[r2SCAN meta-GGA] CuZnHgBO4 (I-4): volume = 10.8 Å³ per atom